{"formula": "surface-hydroxylated m-HfO2(-111) (2.3 OH_t and 2.3 OH_br per nm²)", "case": "Cl atom (bonded to Si; accepting an H bond from O) of intact adsorbed SiMe2Cl2, at a coverage of 0.76/nm²", "xc": "HSE06 ΔSCF on r²SCAN+rVV10 geometries", "remark": "not checked against measurements; partly dissociated, with a bond stretched by over 18%; at best metastable, as a reacted form is lower", "core-level Cl 2p3/2 binding-energy shift (relative to Cl bonded to Si in gaseous SiMe2Cl2) [eV]": -1.69}